Calculated properties

We ran r²SCAN+D3(BJ) on ZnCuIn4O8 [F-43m] and found that its electronic DOS in a window of about ±0.4 eV centered on the Fermi energy is 0.228 states/eV per atom, its electron spin polarization in an energy window around EF is -96.51 % and its highest spin moment of any atom is 0.629 μ_B. When Ir5Rh [Pmm2] is calculated with optB88-vdW, the electronic DOS in a window of about ±0.4 eV centered on the Fermi energy is 1.320 states/eV per atom.